## aqueous-phase In–O bond scission via O-attack of NH$_2$OH on the In$_2$O$_3$ model cluster In(OH)$_2$(H$_2$O)-OIn(OH)$_2$(H$_2$O), pathway other than the lowest located, new ligand first coordinates at the metal center, 3 additional waters treated explicitly, 1 molar etchant
r2SCAN-D4/SMD//B3LYP-D4 results
remark: this method missed its lab check; the metal has fewer neighbors than in many solids, so may react far more easily than its film; the metal may hold too few waters; ωB97M-V's barriers on metals are below measured ones; forms with a further bridge, which can be much lower, were left out
Δ‡G at 25 °C (greatest increase from the reactants or any preceding local minimum): 48.1 kJ mol⁻¹

## cleavage of the Si–O bond in Si(CH$_3$)$_3$-OSiH$_3$, a molecular model of low-k organosilicate glass, by the NH$_2$O⁻ ion in water, associative pathway, 3 additional explicit waters, etchant concentration 1 mol/L
ωB97M-V/SMD//B3LYP-D4 results
remark: this method missed its lab check
Δ‡G at 25 °C (greatest increase from the reactants or any preceding local minimum): 53.9 kJ mol⁻¹
log10(k$_{Eyring}$/s⁻¹) per bond at 25 °C with 1 mol/L etchant: 3.4
log_10 of the second-order transition-state theory rate constant per bond in M⁻¹ s⁻¹ (25 °C, dilute limit): 3.4

## B–F bond cleavage in [B(OH)$_3$–F]⁻ via acid hydrolysis with aqueous H$_3$O⁺, 3 more waters included explicitly, 1 mol dm⁻³ etchant, proceeds dissociatively
DLPNO-CCSD(T)/CBS//B3LYP-D4 plus ωB97M-V/SMD solvation results
remark: this method missed its lab check
Δ‡G at 25 °C (greatest increase from the reactants or any preceding local minimum): 47.0 kJ mol⁻¹
log10(k$_{Eyring}$/s⁻¹) per bond at 25 °C with 1 mol/L etchant: 4.6

## reaction SiH$_2$(OH)-SiH$_3$ + OH⁻ (Si-Si cleavage, aqueous, Si cluster model), associative pathway, 3 additional explicit waters, etchant concentration 1 mol/L
DLPNO-CCSD(T)/CBS//B3LYP-D4 plus ωB97M-V/SMD solvation results
remark: this method missed its lab check
Δ‡G at 25 °C (greatest increase from the reactants or any preceding local minimum): 58.5 kJ mol⁻¹
log10(k$_{Eyring}$/s⁻¹) per bond at 25 °C with 1 mol/L etchant: 2.5

## the aqueous oxidation of the Ge-Si bond of GeH(SiH3)F-SiH3 (a cluster model of SiGe) by H2O2, 3 further explicit waters, etchant at 1 mol/L, multistep oxidation
ωB97M-V/SMD//B3LYP-D4 results
remark: this method missed its lab check; ωB97M-V's barriers for Ge and SiGe are far above those from measured etch rates
Δ‡G at 25 °C (greatest increase from the reactants or any preceding local minimum): 99.5 kJ mol⁻¹
log10(k$_{Eyring}$/s⁻¹) per bond at 25 °C with 1 mol/L etchant: -4.6
log_10 of the second-order transition-state theory rate constant per bond in M⁻¹ s⁻¹ (25 °C, dilute limit): -4.6

## reaction SiH$_2$(SiH$_3$)-SiH$_3$ + HF$_2$⁻ (Si-Si cleavage, aqueous, Si cluster model), associative pathway, 3 additional explicit waters, etchant concentration 1 mol/L
ωB97M-V/C-PCM//B3LYP-D4 results
remark: this method missed its lab check; rough, as its top isn't a saddle
Δ‡G at 25 °C (greatest increase from the reactants or any preceding local minimum): 105.6 kJ mol⁻¹
log10(k$_{Eyring}$/s⁻¹) per bond at 25 °C with 1 mol/L etchant: -5.7

## Si nitride Si-N scission by HF (Si(NH$_2$)F$_2$-N(SiH$_3$)$_2$ cluster, aqueous phase), associative pathway, 3 additional explicit waters, etchant concentration 1 mol/L
LC-ωPBE-D3(BJ)/SMD//B3LYP-D4 results
remark: this method missed its lab check; ωB97M-V's Si-N barriers are far below those from measured etch rates
Δ‡G at 25 °C (greatest increase from the reactants or any preceding local minimum): 40.9 kJ mol⁻¹
log10(k$_{Eyring}$/s⁻¹) per bond at 25 °C with 1 mol/L etchant: 5.6

## the aqueous cleavage of the B-O bond of B(OH)2-OSi(OH)3 (a cluster model of borosilicate glass) by NH2OH (by its O), 3 further explicit waters, etchant at 1 mol/L, associative path
r2SCAN-D4/SMD//B3LYP-D4 results
remark: this method missed its lab check
Δ‡G at 25 °C (greatest increase from the reactants or any preceding local minimum): 46.7 kJ mol⁻¹
log10(k$_{Eyring}$/s⁻¹) per bond at 25 °C with 1 mol/L etchant: 4.6

## cleavage of the Ga–O bond by H$_3$PO$_4$ in water for the Ga(OH)F(H$_2$O)-OGa(OH)$_2$(H$_2$O) cluster model of Ga$_2$O$_3$, 3 extra explicit H2O, [etchant] = 1 M, incoming ligand coordinates to the metal first
PBE0-D3(BJ)/SMD//B3LYP-D4 results
remark: this method missed its lab check; the metal has fewer neighbors than in many solids, so may react far more easily than its film; the metal may hold too few waters; ωB97M-V's barriers on metals are below measured ones; forms with a further bridge, which can be much lower, were left out
Δ‡G at 25 °C (greatest increase from the reactants or any preceding local minimum): 43.5 kJ mol⁻¹
log10(k$_{Eyring}$/s⁻¹) per bond at 25 °C with 1 mol/L etchant: 5.2

## attack of aqueous HF on Si(SiH$_3$)(OH)$_2$–H (molecular model of Si) with Si–H bond rupture, plus 3 explicit H2O, etchant conc. 1 M, proceeding associatively on a path other than the lowest found
ωB97M-V/SMD//B3LYP-D4 results
remark: this method missed its lab check
Δ‡G at 25 °C (greatest increase from the reactants or any preceding local minimum): 67.6 kJ mol⁻¹

## the aqueous cleavage of the Si-O bond of SiH3-OSiH3 (a cluster model of hydrogen silsesquioxane) by H3PO4, 3 further explicit waters, etchant at 1 mol/L, direct path with no adduct
r2SCAN-D4/SMD//B3LYP-D4 results
remark: this method missed its lab check; a lower path may exist
Δ‡G at 25 °C (greatest increase from the reactants or any preceding local minimum): 52.3 kJ mol⁻¹
log10(k$_{Eyring}$/s⁻¹) per bond at 25 °C with 1 mol/L etchant: 3.6

## water attack on cluster-modeled SiGe (Ge(SiH$_3$)(OH)$_2$-SiH$_3$) with Ge-Si bond rupture in aqueous solution, +3 explicit H2O, pure H2O, associative
ωB97M-V/C-PCM//B3LYP-D4 results
remark: this method missed its lab check; ωB97M-V's barriers for Ge and SiGe are far above those from measured etch rates
Δ‡G at 25 °C (greatest increase from the reactants or any preceding local minimum): 165.3 kJ mol⁻¹
log10 of the Eyring rate constant per bond (s⁻¹) in pure water at 25 °C: -16.2

## the aqueous cleavage of the Ti-N bond of Ti(NH2)3-NHTi(NH2)3 (a cluster model of a nitrogen-rich nitride of Ti) by HF, 3 further explicit waters, etchant at 1 mol/L, a path on which the metal first binds the new group
ωB97M-V/C-PCM//B3LYP-D4 results
remark: this method missed its lab check; the metal has fewer neighbors than in many solids, so may react far more easily than its film; the metal may hold too few waters; ωB97M-V's barriers on metals are below measured ones; forms with a further bridge, which can be much lower, were left out
overall free-energy barrier ΔG‡ (25 °C, largest climb from the reactants or any earlier minimum, even an off-pathway one): 29.3 kJ mol⁻¹
log10(k$_{Eyring}$/s⁻¹) per bond at 25 °C with 1 mol/L etchant: 7.7

## the aqueous cleavage of the Si-N bond of Si(CH2SiH3)(OH)2-NHSiH3 (a cluster model of SiCN) by water, 3 further explicit waters, in pure water, an alternative to the lowest path found, associative path
ωB97M-V/SMD//B3LYP-D4 results
remark: this method missed its lab check; ωB97M-V's Si-N barriers are far below those from measured etch rates
Δ‡G at 25 °C (greatest increase from the reactants or any preceding local minimum): 99.0 kJ mol⁻¹

## aqueous oxidation of the Si-H bond of Si(OSiH3)(SiH3)2-H (a cluster model of silicon's native oxide) by H2O2, extra explicit H2O: 3, etchant: 1 mol/L, reaction type: multistep oxidation
LC-ωPBE-D3(BJ)/SMD//B3LYP-D4 results
remark: this method missed its lab check
Δ‡G at 25 °C (greatest increase from the reactants or any preceding local minimum): 144.4 kJ mol⁻¹
log10(k$_{Eyring}$/s⁻¹) per bond at 25 °C with 1 mol/L etchant: -12.5

## wet-etch reaction in which aqueous F⁻ breaks the Si-Si bond of silicon modeled as a SiH$_2$F-SiH$_3$ cluster, plus 3 explicit H2O, etchant conc. 1 M, proceeding associatively on a path other than the lowest found
ωB97M-V/C-PCM//B3LYP-D4 results
remark: this method missed its lab check; rough, as a constrained structure stands in for a saddle
Δ‡G at 25 °C (greatest increase from the reactants or any preceding local minimum): 64.7 kJ mol⁻¹